Simulation summary

compound & symmetry & case & method & remark & result \\
\hline
FePd5 & P4/mmm & - & HSE06 hybrid DFT & - & density of electronic states g(E) within roughly 0.2 eV on either side of the Fermi level 0.536 states/eV per atom; electron spin polarization in an energy window around E$_{F}$ -66.15 %; maximum site-projected spin moment 3.527 μ_B \\
ordered CoGa$_{0.8}$Al$_{0.2}$ & P4/mmm, no. 123 & uniaxial [110] strain of +1.5%, laterally clamped & DFT-LDA & doubtful: the average over energy may be far from the value at the Fermi level itself, and can even change the other way & density of electronic states g(E) within roughly 0.2 eV on either side of the Fermi level 0.647 states/eV per atom \\